Simulation summary

[PBE] Lu2TaNbO8 in P2, monoclinic: ΔE_f = -3.26 eV/atom